- ZnGe3O7 (C2): HSE06@PBE calculated band gap 4.2 eV
- LaAl₂GaO₆ (R3, no. 146): HSE06 calculated band gap 5.7 eV